- Sc2O (101) surface [I41/amd, no. 141], 11.9-Å-thick slab: PBEsol work function 3.1 eV
- ZrSiC2 [P3m1, no. 156], Zr-site Nb, on 1 of 9 sublattice sites: r2SCAN a-axis lattice constant 3.361 Å, lattice constant c 5.410 Å, average distance from the dopant site to its 4 nearest neighbors 2.046 Å, volume change per atom -0.971 %
- D03 Fe3Ge, Fe-site Na (next to 4 Fe and 4 Ge), on 1 of 24 sublattice sites: r2SCAN D(E) averaged from about 0.4 eV below to about 0.4 eV above E_F 0.652 states/eV per atom, spin polarisation in the vicinity of the Fermi level -48.30 %, total magnetic moment per cell 56.37 μB, maximum atom-resolved spin moment 2.768 μB
- La2TiIr4Ge3 [C222, no. 21]: r2SCAN a-axis lattice constant 5.929 Å, lattice constant b 5.930 Å, lattice constant c 10.70 Å
- UCu2P2O10 [C2/m, no. 12], neutral O monovacancy (site 1 of 4), pure-element reservoirs, 30-atom supercell: SevenNet-0 (machine-learned potential) E_form 3.1 eV
- ZrTi2GeO8 [Cmm2, no. 35]: LDA (remark: doubtful: it includes the strain energy of another functional's geometry) formation enthalpy -3.1 eV atom⁻¹
- In3Se4 [R-3m]: LDA D(E) averaged from about 0.4 eV below to about 0.4 eV above E_F 0.203 states/eV per atom
- Ti4Co3 [R-3, no. 148], Ti-site Hf (next to 7 Co and 7 Ti), on 1 of 16 sublattice sites: r2SCAN substitutional energy 0.2 eV
- PdPt3Ge2 [Pmc21, no. 26]: PBEsol formation enthalpy -0.4 eV atom⁻¹
- In3Ga2Sn2 [C2/m], (100) surface, 10.2 Å film: PBEsol+D3(BJ) work function 4.0 eV
- Sr2ZnSbP [Ima2]: r2SCAN harmonic average of the effective mass of holes over crystal directions 0.362 m_e, mixing energy relative to Sr2ZnSb2 and Sr2ZnP2 in the Ibam structure 39.51 meV per atom
- CrIr2 [Cmcm], (001) surface, 10.6 Å film: r2SCAN work function 5.2 eV
- ScRhNiZn [F-43m, no. 216], neutral Rh antisite on the Sc site, calculated in a cell of 32 atoms: r2SCAN mean outward relaxation of the nearest neighbours around the defect -0.040 Å, maximum host-atom displacement 0.051 Å
- Sc4BiTeS2 [Pmmm, no. 47]: vdW-DF-cx (remark: doubtful: it includes the strain energy of another functional's geometry) formation enthalpy -1.4 eV atom⁻¹
- tetragonal zircon BVO (100) surface [I41/amd, no. 141], 7.3-Å-thick slab: HSE06 E_surf 0.3 J m⁻²
- SrAu2Ga2Sn [P-3m1], (11-20) surface, 9.0 Å film: HSE06 work function 3.8 eV
- Zr3Rh2AuAl3 [P-62m, no. 189], neutral N at an interstitial site, calculated in a cell of 27 atoms: PBEsol (remark: doubtful: the average over energy may be far from the value at the Fermi level itself, and can even change the other way) D(E) averaged from about 0.4 eV below to about 0.4 eV above E_F 0.426 states/eV per atom
- Ca2LaTaN4 [Pmn21], neutral Ta vacancy, 32-atom cell: vdW-DF-cx total magnetic moment per cell 5 μB, maximum atom-resolved spin moment 0.617 μB
- Hf3InN2 [P63/mmc]: HSE06 D(E) averaged from about 0.4 eV below to about 0.4 eV above E_F 0.344 states/eV per atom
- Cu2CdSiS4 [Pmn21, no. 31], Si-site Nb, on 1 of 4 sublattice sites: WC total magnetic moment per cell 0.999 μB, maximum atom-resolved spin moment 0.573 μB
- CaRh2Ge2 (100) surface [P4/nmm, no. 129], 4.2-Å-thick slab: r2SCAN D(E) averaged from about 0.2 eV below to about 0.2 eV above E_F 0.535 states/eV per atom
- Cs2HgSnTe4 (100) surface [I-42m, no. 121], 13.5-Å-thick slab: PBEsol E_surf 0.2 J m⁻²
- Ca2PdCu4Ge3 [P-4m2, no. 115]: HSE06 D(E) averaged from about 0.4 eV below to about 0.4 eV above E_F 0.320 states/eV per atom
- Ta4CoAl [P4/mcc, no. 124], neutral Co antisite on the Al site, pure-element reservoirs, 24-atom supercell: PBEsol E_form 0.0 eV
- Au2Ag3Cu2 (100) surface [Cmmm, no. 65], 10.2-Å-thick slab: PBEsol work function 4.6 eV
- HfZr2Au2NiAl3 [Amm2, no. 38]: HSE06 volume 18 Å^3/atom
- Sc2SbS [Pnma, no. 62]: PET-MAD-S 1.6 (machine-learned potential) G_VRH 49.65 GPa, Young's modulus (Voigt–Reuss–Hill average) 123.0 GPa, polycrystalline Poisson's ratio ν (Hill average) 0.238, longitudinal wave velocity of the polycrystalline aggregate 5.609 km/s, v_t (polycrystal) 3.288 km/s, Debye temperature Θ_D from the average sound velocity 387.1 K
- CoPt3 (110) surface [Pmmm, no. 47], 6.6-Å-thick slab: vdW-DF (remark: doubtful: it includes the strain energy of another functional's geometry) E_surf 1.6 J m⁻²
- In5GaP5Sb [Pmm2, no. 25], P-site Si (site 3 of 5), on 1 of 20 sublattice sites: DD-PBE0 (remark: doubtful) calculated largest energy gap near the Fermi level 0.249 eV, total magnetic moment per cell 1 μB
- AgGa2AsSe2 [I-4m2, no. 119], Ga-site Zn, on 1 of 10 sublattice sites: r²SCAN+D3(BJ) substitutional energy 0.5 eV
- potassium tribromide (110) surface [P-1, no. 2], 10.9-Å-thick slab: PBEsol calculated minimum direct band gap 1.890 eV
- TiPd3 [I4/mmm], Cu substituting for Pd (site 2 of 2), 1 in 24: PBEsol D(E) averaged from about 0.4 eV below to about 0.4 eV above E_F 0.595 states/eV per atom